C24H18Cl2N4O2 [P-1, No. 2] by r2SCAN+rVV10 → average Bader volume per C atom 9.6 Å3, average Bader volume per H atom 5.0 Å3, average Bader volume per O atom 18.3 Å3, average Bader volume per N atom 14.5 Å3, average Bader volume per Cl atom 35.8 Å3